Crystal, System, Method, Remark, Base-10 logarithm of the forward reaction rate constant (s⁻¹) from the adsorbed complex at 100 °C, Base-10 logarithm of the forward reaction rate constant (s⁻¹) from the adsorbed complex at 200 °C, Base-10 logarithm of the forward reaction rate constant (s⁻¹) from the adsorbed complex at 300 °C, Base-10 logarithm of the forward reaction rate constant (s⁻¹) from the adsorbed complex at 400 °C
α-cristobalite SiO2(101) surface with 4.9 single silanol groups/nm², "reaction O-SiH2(NHtBu)* + NH2 → O-SiH(NHtBu)* + NH3 (hydrogen abstraction by a radical; following O-H* + SiH2(NHtBu)2 → O-SiH2(NHtBu)* + tBuNH2; the grafted Si is bonded to one O of the surface), simulation cell of area 1.63 nm²", transition-state theory on rev-vdW-DF2//r²SCAN+rVV10, not checked against measurements; depends by tenths of an eV on whether the radical is hydrogen-bonded; depends on whether the radical takes a hydrogen bond, 10.7, 11.3, 11.6, 11.9